* ZnMg$_{3}$O$_{4}$ (Cmmm, no. 65), biaxial ε$_{∥}$ = +1%, (001) plane: PET-MAD-S 1.6 (machine-learned potential) energy relative to the unstrained cell 2.102 meV/atom, mean in-plane stress, positive in tension 3.559 GPa
* BeTe (P4$_{2}$/mnm, no. 136), uniaxial ε_[110] = +2%, ε$_{⊥}$ = 0: r²SCAN energy relative to the unstrained cell 2.433 meV/atom, uniaxial stress, positive in tension 1.632 GPa
* Ba$_{2}$NaKBr$_{6}$ (R3, no. 146), biaxial ε$_{∥}$ = +0.75%, (0001) plane: PET-OMat-S (machine-learned potential) energy relative to the unstrained cell 0.316 meV/atom, mean in-plane stress, positive in tension 0.158 GPa
* ZnHgCd$_{2}$Se$_{3}$S (Pmm2, no. 25), biaxial ε$_{∥}$ = +2.4%, (001) plane: GGA-PBEsol energy relative to the unstrained cell 4.391 meV/atom, mean in-plane stress, positive in tension 1.114 GPa
* Sr4GeTeI2 (P2/m), -3% uniaxial strain along [100]: GGA-PBEsol energy relative to the unstrained cell 3.934 meV/atom, uniaxial stress, positive in tension -1.119 GPa
* rhombohedral TiBaO$_{3}$, biaxial ε$_{∥}$ = +0.8%, (0001) plane: PET-OMAD-S (machine-learned potential) energy relative to the unstrained cell 1.509 meV/atom, mean in-plane stress, positive in tension 2.339 GPa
* rock-salt InN (Fm-3m), -0.5% uniaxial strain along [111]: TM energy relative to the unstrained cell 0.350 meV/atom, uniaxial stress, positive in tension -1.490 GPa
* GaTaO4 (Cmmm), +2% uniaxial strain along [010]: GGA-PBEsol energy relative to the unstrained cell 2.687 meV/atom, uniaxial stress, positive in tension 4.092 GPa
* CdPb$_{4}$STe$_{4}$ (R$\bar{3}$m, no. 166), uniaxial ε_[1$\bar{1}$00] = +3%, ε$_{⊥}$ = 0: LDA energy relative to the unstrained cell 6.349 meV/atom, uniaxial stress, positive in tension 2.164 GPa
* GeSiO$_{4}$ (Cmmm, no. 65), (001) biaxial strain, ε$_{∥}$ = +2%, ε$_{⊥}$ = 0: rigid-ion Morse (force field) energy relative to the unstrained cell 12.64 meV/atom, mean in-plane stress, positive in tension 10.64 GPa
* M'-TaYO$_{4}$, biaxial ε$_{∥}$ = +1%, (100) plane: CHGNet 0.3.0 (machine-learned potential) energy relative to the unstrained cell 1.414 meV/atom, mean in-plane stress, positive in tension 1.882 GPa
* Ge$_{2}$Si (Imm2, no. 44), -1.5% uniaxial deformation along [001]: GFN1-xTB (tight binding) energy relative to the unstrained cell 1.215 meV/atom, uniaxial stress, positive in tension -1.089 GPa
* Al$_{2}$GaP$_{2}$As (I$\bar{4}$m2, no. 119), biaxial ε$_{∥}$ = +3%, (001) plane: PBEsol+D3(BJ) energy relative to the unstrained cell 13.51 meV/atom, mean in-plane stress, positive in tension 3.384 GPa
* Zn$_{2}$SrF$_{6}$ (C2/m, no. 12), biaxial ε$_{∥}$ = +2.4%, (001) plane: SevenNet-l3i5+D3(BJ) (machine-learned potential) energy relative to the unstrained cell 4.565 meV/atom, mean in-plane stress, positive in tension 1.986 GPa
* Bi$_{2}$LaO$_{4}$Br (P4/mmm, no. 123), -1.6% uniaxial deformation along [100]: PET-OMAD-S (machine-learned potential) energy relative to the unstrained cell 2.842 meV/atom, uniaxial stress, positive in tension -3.021 GPa
* Zn$_{2}$Cd$_{2}$MgO$_{5}$ (R3m, no. 160), biaxial ε$_{∥}$ = +2%, (10$\bar{1}$0) plane: optPBE-vdW energy relative to the unstrained cell 5.274 meV/atom, mean in-plane stress, positive in tension 3.063 GPa
* Ga$_{2}$AlNAs$_{2}$ (Imm2, no. 44), uniaxial ε_[100] = +2.25%, ε$_{⊥}$ = 0: r2SCAN+D3(BJ)-ATM energy relative to the unstrained cell 5.742 meV/atom, uniaxial stress, positive in tension 4.474 GPa
* Hg$_{2}$Mg$_{2}$SSe$_{3}$ (P3m1, no. 156), biaxial ε$_{∥}$ = -1%, (10$\bar{1}$0) plane: PET-OMAD-S (machine-learned potential) energy relative to the unstrained cell 0.971 meV/atom, mean in-plane stress, positive in tension -0.595 GPa
* AlCuMg$_{2}$Se$_{4}$ (I$\bar{4}$2m, no. 121), (100) biaxial strain, ε$_{∥}$ = +3%, ε$_{⊥}$ = 0: r2SCAN+D4+SOC energy relative to the unstrained cell 16.20 meV/atom, mean in-plane stress, positive in tension 3.438 GPa
* α-SnSe (Pnma, no. 62), +0.8% uniaxial deformation along [100]: LDA energy relative to the unstrained cell 0.299 meV/atom, uniaxial stress, positive in tension 0.459 GPa
* ZnMg$_{4}$O$_{5}$ (Immm, no. 71), biaxial ε$_{∥}$ = -3%, (010) plane: LDA energy relative to the unstrained cell 20.09 meV/atom, mean in-plane stress, positive in tension -12.57 GPa
* FeB (Cmcm, no. 63), biaxial ε$_{∥}$ = -1.2%, (001) plane: HSE (remark: doubtful) energy relative to the unstrained cell 2.477 meV/atom, mean in-plane stress, positive in tension -4.532 GPa
* HgYCsF$_{6}$ (P312, no. 149), +1% uniaxial deformation along [0001]: GGA-PBEsol energy relative to the unstrained cell 0.095 meV/atom, uniaxial stress, positive in tension 0.137 GPa
* scheelite-type BaMoO4 (I41/a), +2.4% uniaxial strain along [100], other dimensions held: r²SCAN energy relative to the unstrained cell 2.828 meV/atom, uniaxial stress, positive in tension 2.209 GPa